[DFT-LDA] GaGeSbS4 (space group I-4m2): density = 4.676 g/cm3, average nearest-neighbor distance ⟨d_NN⟩ = 2.526 Å, lattice parameter a = 5.242 Å, c-axis lattice parameter = 10.14 Å, average S-site bond length (first coordination sphere) = 2.601 Å
[r2SCAN meta-GGA] H12CuPbN2O6 (space group P-1): m_e* = 0.67 mₑ
[rVV10] HfTa2Nb2Ge5 (space group R3m) (remark: doubtful: it includes the strain energy of another functional's geometry): ΔE_f = -0.03 eV/atom
[DFT (PBEsol)] Co2PtNiSi4 (space group Pm), at 6 GPa: average volume per atom = 12.1 Å³ per atom
[DFT (PBE)] Sn2SbVO6 (space group Amm2): calculated direct gap E_g,dir = 1.254 eV
[PET-OMAD-S (machine-learned potential)] C54 TiSi2, +2.25% biaxial strain in the (001) plane: ΔE vs. the undeformed cell = 11.87 meV per atom, ⟨σ_∥⟩ (tension positive) = 5.877 GPa
[r2SCAN meta-GGA] SnGe (space group F-43m): average volume per atom = 28.8 Å³ per atom
[HSE06 hybrid DFT] VSe2, sheet, +1.5% biaxial strain in its plane (remark: not the ground state): calculated electronic band gap = 0.00 eV
[PBE+D3(BJ)] Ti2CS2 (space group I4/mmm), at 4 GPa: average volume per atom = 15.3 Å³ per atom
[rev-vdW-DF2] MoSnS2Te2 (space group P-6m2), at 6 GPa: volume change = -9.751 %
[PET-OMat-S (machine-learned potential)] TiWCN (space group R3m): VRH shear modulus G = 134.7 GPa, VRH Young's modulus = 350.2 GPa, elastic tensor component C11 = 473.5 GPa, elastic tensor component C12 = 197.3 GPa, elastic tensor component C13 = 204.1 GPa, elastic tensor component C33 = 470.3 GPa
[DFT (PBE)] La4TeS3O4 (space group Cm), +1% biaxial strain in the (100) plane, other dimensions held: average nearest-neighbor distance ⟨d_NN⟩ = 2.363 Å, shortest S nearest-neighbour distance = 2.146 Å, d_max from S to its first coordination shell = 2.451 Å